Computed values

DFT-r2SCAN gives Cs$_{2}$SiH$_{4}$F$_{2}$ (C2/m, No. 12) a Cs-site V$_{zz}$ of -4.50 ×10²¹ V/m², an EFG asymmetry parameter η at the Cs site of 0.68, an absolute value of the nuclear quadrupole coupling constant of cesium of 0.373 MHz, a highest-frequency Cs NQR line of 0.076 MHz, a Si-site V$_{zz}$ of 7.81 ×10²¹ V/m² and an EFG asymmetry parameter η at the Si site of 0.01.
r2SCAN+rVV10 gives CrO3 (P21/c) a Cr-site V$_{zz}$ of -4.68 ×10²¹ V/m², an EFG asymmetry parameter η at the Cr site of 0.42, an absolute value of the nuclear quadrupole coupling constant of chromium of 17.0 MHz and a highest-frequency Cr NQR line of 8.73 MHz.
DFT-r2SCAN predicts that Fe$_{2}$TiAl (P4/mmm, No. 123) has a Fe-site V$_{zz}$ of -0.89 ×10²¹ V/m², an EFG asymmetry parameter η at the Fe site of 0.00, a Ti-site V$_{zz}$ of 1.39 ×10²¹ V/m², an EFG asymmetry parameter η at the Ti site of 0.00, an absolute value of the nuclear quadrupole coupling constant of titanium of 8.32 MHz and a highest-frequency Ti NQR line of 1.78 MHz.
r2SCAN+U predicts that Li4CoSiO6 (C2) has a Co-site V$_{zz}$ of -17.1 ×10²¹ V/m², an EFG asymmetry parameter η at the Co site of 0.20, an absolute value of the nuclear quadrupole coupling constant of cobalt of 174 MHz, a highest-frequency Co NQR line of 37.1 MHz, a Si-site V$_{zz}$ of 0.69 ×10²¹ V/m² and an EFG asymmetry parameter η at the Si site of 0.05.
DFT-r2SCAN predicts that SrZrN$_{2}$ (R-3m, No. 166) has a Sr-site V$_{zz}$ of -11.0 ×10²¹ V/m², an EFG asymmetry parameter η at the Sr site of 0.00, an absolute value of the nuclear quadrupole coupling constant of strontium of 81.0 MHz, a highest-frequency Sr NQR line of 13.5 MHz, a Zr-site V$_{zz}$ of 3.83 ×10²¹ V/m² and an EFG asymmetry parameter η at the Zr site of 0.00.
DFT-r2SCAN predicts that Ba$_{6}$NiAgAu$_{2}$ (R3, No. 146) has a Ni-site V$_{zz}$ of 0.05 ×10²¹ V/m², an EFG asymmetry parameter η at the Ni site of 0.00, an absolute value of the nuclear quadrupole coupling constant of nickel of 0.199 MHz, a highest-frequency Ni NQR line of 0.100 MHz, an Ag-site V$_{zz}$ of -0.72 ×10²¹ V/m² and an EFG asymmetry parameter η at the Ag site of 0.00.
DFT-r2SCAN gives SrRuIrB$_{2}$ (I-4m2, No. 119) a Sr-site V$_{zz}$ of -10.8 ×10²¹ V/m², an EFG asymmetry parameter η at the Sr site of 0.00, an absolute value of the nuclear quadrupole coupling constant of strontium of 79.9 MHz, a highest-frequency Sr NQR line of 13.3 MHz, a Ru-site V$_{zz}$ of 13.5 ×10²¹ V/m² and an EFG asymmetry parameter η at the Ru site of 0.00.
r2SCAN+rVV10 gives TlYGeBr$_{6}$ (P312, No. 149) a Tl-site V$_{zz}$ of -0.174 ×10²¹ V/m², an EFG asymmetry parameter η at the Tl site of 0.00, an Y-site V$_{zz}$ of -0.021 ×10²¹ V/m², an EFG asymmetry parameter η at the Y site of 0.00, a Ge-site V$_{zz}$ of -0.29 ×10²¹ V/m² and an EFG asymmetry parameter η at the Ge site of 0.00.
r2SCAN+rVV10 predicts that zinc telluride (Cmcm, No. 63) has a Zn-site V$_{zz}$ of 0.78 ×10²¹ V/m², an EFG asymmetry parameter η at the Zn site of 0.94, an absolute value of the nuclear quadrupole coupling constant of zinc of 2.31 MHz, a highest-frequency Zn NQR line of 0.616 MHz, a Te-site V$_{zz}$ of 2.63 ×10²¹ V/m² and an EFG asymmetry parameter η at the Te site of 0.78.
DFT-r2SCAN gives HfZr$_{2}$Rh (P4/mmm, No. 123) a Hf-site V$_{zz}$ of 18.6 ×10²¹ V/m², an EFG asymmetry parameter η at the Hf site of 0.00, an absolute value of the nuclear quadrupole coupling constant of hafnium of 1518 MHz, a highest-frequency Hf NQR line of 325 MHz, a Zr-site V$_{zz}$ of 1.12 ×10²¹ V/m² and an EFG asymmetry parameter η at the Zr site of 0.00.
r2SCAN+rVV10 predicts that ordered Sr$_{0.5}$Ca$_{0.5}$Bi (P4/mmm, No. 123) has a Sr-site V$_{zz}$ of -2.46 ×10²¹ V/m², an EFG asymmetry parameter η at the Sr site of 0.00, an absolute value of the nuclear quadrupole coupling constant of strontium of 18.1 MHz, a highest-frequency Sr NQR line of 3.02 MHz, a Ca-site V$_{zz}$ of -0.83 ×10²¹ V/m² and an EFG asymmetry parameter η at the Ca site of 0.00.
r2SCAN+U gives Rb$_{3}$BaPu$_{2}$O$_{9}$ (Cm, No. 8) a Ba-site V$_{zz}$ of -7.14 ×10²¹ V/m², an EFG asymmetry parameter η at the Ba site of 0.02, an absolute value of the nuclear quadrupole coupling constant of barium of 40.8 MHz and a highest-frequency Ba NQR line of 20.4 MHz.
r2SCAN+rVV10 predicts that Ba$_{2}$CdBiSb (Cmc2$_{1}$, No. 36) has a Sb-site V$_{zz}$ of -19.9 ×10²¹ V/m², an EFG asymmetry parameter η at the Sb site of 0.68, an absolute value of the nuclear quadrupole coupling constant of antimony of 261 MHz and a highest-frequency Sb NQR line of 72.8 MHz.
DFT-r2SCAN predicts that Rh₂ZnB (R3m) has a Zn-site V$_{zz}$ of -5.79 ×10²¹ V/m², an EFG asymmetry parameter η at the Zn site of 0.00, an absolute value of the nuclear quadrupole coupling constant of zinc of 17.1 MHz, a highest-frequency Zn NQR line of 5.13 MHz, a B-site V$_{zz}$ of -0.17 ×10²¹ V/m² and an EFG asymmetry parameter η at the B site of 0.00.
DFT-r2SCAN gives TiTaWRh (P4mm, No. 99) a Ti-site V$_{zz}$ of 0.08 ×10²¹ V/m², an EFG asymmetry parameter η at the Ti site of 0.00, an absolute value of the nuclear quadrupole coupling constant of titanium of 0.464 MHz, a highest-frequency Ti NQR line of 0.100 MHz, a Ta-site V$_{zz}$ of 2.39 ×10²¹ V/m² and an EFG asymmetry parameter η at the Ta site of 0.00.
DFT-r2SCAN predicts that SrYbZn$_{2}$O$_{2}$S$_{2}$ (P3m1, No. 156) has a Sr-site V$_{zz}$ of 8.46 ×10²¹ V/m², an EFG asymmetry parameter η at the Sr site of 0.00, an absolute value of the nuclear quadrupole coupling constant of strontium of 62.4 MHz and a highest-frequency Sr NQR line of 10.4 MHz.
DFT-r2SCAN predicts that TlRu(SO$_{4}$)$_{2}$ (R-3, No. 148) has a Tl-site V$_{zz}$ of 6.89 ×10²¹ V/m², an EFG asymmetry parameter η at the Tl site of 0.00, a Ru-site V$_{zz}$ of 17.9 ×10²¹ V/m², an EFG asymmetry parameter η at the Ru site of 0.00, an absolute value of the nuclear quadrupole coupling constant of ruthenium of 199 MHz and a highest-frequency Ru NQR line of 59.7 MHz.
r2SCAN+rVV10 gives Cs3ScO3 (P21/c) a Sc-site V$_{zz}$ of 6.32 ×10²¹ V/m², an EFG asymmetry parameter η at the Sc site of 0.21, an absolute value of the nuclear quadrupole coupling constant of scandium of 33.6 MHz and a highest-frequency Sc NQR line of 7.17 MHz.
DFT-r2SCAN gives CoNi (R-3m, No. 166) a Co-site V$_{zz}$ of 0.85 ×10²¹ V/m², an EFG asymmetry parameter η at the Co site of 0.00, an absolute value of the nuclear quadrupole coupling constant of cobalt of 8.63 MHz, a highest-frequency Co NQR line of 1.85 MHz, a Ni-site V$_{zz}$ of 0.67 ×10²¹ V/m² and an EFG asymmetry parameter η at the Ni site of 0.00.
DFT-r2SCAN predicts that SrPdIn$_{2}$ (Cmcm, No. 63) has a Sr-site V$_{zz}$ of 5.24 ×10²¹ V/m², an EFG asymmetry parameter η at the Sr site of 0.61, an absolute value of the nuclear quadrupole coupling constant of strontium of 38.7 MHz, a highest-frequency Sr NQR line of 6.25 MHz, an In-site V$_{zz}$ of 9.11 ×10²¹ V/m² and an EFG asymmetry parameter η at the In site of 0.32.
DFT-r2SCAN predicts that Ba$_{3}$Sb$_{2}$O$_{8}$ (R-3m, No. 166) has a Sb-site V$_{zz}$ of -1.37 ×10²¹ V/m², an EFG asymmetry parameter η at the Sb site of 0.00, an absolute value of the nuclear quadrupole coupling constant of antimony of 18.0 MHz and a highest-frequency Sb NQR line of 5.40 MHz.
DFT-r2SCAN predicts that CuGe$_{13}$Si$_{17}$P (Pm, No. 6) has a Cu-site V$_{zz}$ of 14.8 ×10²¹ V/m², an EFG asymmetry parameter η at the Cu site of 0.61, an absolute value of the nuclear quadrupole coupling constant of copper of 78.6 MHz, a highest-frequency Cu NQR line of 41.7 MHz, a P-site V$_{zz}$ of -6.53 ×10²¹ V/m² and an EFG asymmetry parameter η at the P site of 0.75.
r2SCAN+rVV10 gives FrAuS (Cmcm) a Fr-site V$_{zz}$ of -24.0 ×10²¹ V/m², an EFG asymmetry parameter η at the Fr site of 0.64, a S-site V$_{zz}$ of -12.1 ×10²¹ V/m², an EFG asymmetry parameter η at the S site of 0.28, an absolute value of the nuclear quadrupole coupling constant of sulfur of 20.3 MHz and a highest-frequency S NQR line of 10.3 MHz.
DFT-r2SCAN gives La$_{2}$Ru$_{3}$B$_{5}$ (C2, No. 5) a La-site V$_{zz}$ of -17.3 ×10²¹ V/m², an EFG asymmetry parameter η at the La site of 0.33, an absolute value of the nuclear quadrupole coupling constant of lanthanum of 86.1 MHz and a highest-frequency La NQR line of 18.3 MHz.
DFT-r2SCAN predicts that InGa2N3 (Cc) has an In-site V$_{zz}$ of 2.24 ×10²¹ V/m², an EFG asymmetry parameter η at the In site of 0.46, an absolute value of the nuclear quadrupole coupling constant of indium of 41.8 MHz and a highest-frequency In NQR line of 6.84 MHz.
DFT-r2SCAN predicts that ZrTi2Pt9 (P4/mmm) has a Zr-site V$_{zz}$ of 0.31 ×10²¹ V/m², an EFG asymmetry parameter η at the Zr site of 0.00, an absolute value of the nuclear quadrupole coupling constant of zirconium of 1.33 MHz, a highest-frequency Zr NQR line of 0.400 MHz, a Ti-site V$_{zz}$ of -0.13 ×10²¹ V/m² and an EFG asymmetry parameter η at the Ti site of 0.00.
DFT-r2SCAN predicts that CrOSe (C2/m, No. 12) has a Cr-site V$_{zz}$ of 1.70 ×10²¹ V/m², an EFG asymmetry parameter η at the Cr site of 0.77, an absolute value of the nuclear quadrupole coupling constant of chromium of 6.16 MHz, a highest-frequency Cr NQR line of 3.37 MHz, an O-site V$_{zz}$ of 1.82 ×10²¹ V/m² and an EFG asymmetry parameter η at the O site of 0.99.
DFT-r2SCAN predicts that TlGd(SeO$_{4}$)$_{2}$ (P-3m1, No. 164) has a Se-site V$_{zz}$ of -7.22 ×10²¹ V/m² and an EFG asymmetry parameter η at the Se site of 0.00.
DFT-r2SCAN predicts that TiPdAs (P-62m, No. 189) has a Ti-site V$_{zz}$ of 1.91 ×10²¹ V/m², an EFG asymmetry parameter η at the Ti site of 0.06, an absolute value of the nuclear quadrupole coupling constant of titanium of 11.4 MHz and a highest-frequency Ti NQR line of 2.44 MHz.
DFT-r2SCAN gives Ca$_{2}$Pd$_{2}$ZnAl (Ibam, No. 72) a Ca-site V$_{zz}$ of 0.90 ×10²¹ V/m², an EFG asymmetry parameter η at the Ca site of 0.12, an absolute value of the nuclear quadrupole coupling constant of calcium of 0.887 MHz, a highest-frequency Ca NQR line of 0.190 MHz, a Pd-site V$_{zz}$ of 0.71 ×10²¹ V/m² and an EFG asymmetry parameter η at the Pd site of 0.80.
DFT-r2SCAN predicts that RbAu$_{2}$F$_{7}$ (C2/c, No. 15) has a Rb-site V$_{zz}$ of 1.18 ×10²¹ V/m², an EFG asymmetry parameter η at the Rb site of 0.69, an absolute value of the nuclear quadrupole coupling constant of rubidium of 3.80 MHz and a highest-frequency Rb NQR line of 2.05 MHz.
DFT-r2SCAN predicts that Cs$_{2}$Li$_{14}$Pb$_{3}$O$_{14}$ (Immm, No. 71) has a Cs-site V$_{zz}$ of -7.29 ×10²¹ V/m², an EFG asymmetry parameter η at the Cs site of 0.03, an absolute value of the nuclear quadrupole coupling constant of cesium of 0.605 MHz and a highest-frequency Cs NQR line of 0.130 MHz.